optB88-vdW run on C2H6Br5SeTa (Cmc21), biaxially strained by -0.8% in the (100) plane finished: theoretical energy band gap = 1.98 eV
WC run on ZrNbSi2P2 (P4mm) finished: density of states within about 0.2 eV of the Fermi energy = 0.248 states/eV per atom
DFT-PBEsol run on potassium indium titanium chloride KIn2TiCl6 (R3), uniaxial strain ∥ [1-100]: -1% finished: V/N = 28.8 Å³/atom
PET-OMat-S (machine-learned potential) run on intermetallic RuRe3 (P21/m) (remark: without LO-TO splitting) finished: highest-frequency Γ mode without LO–TO splitting = 186 cm⁻¹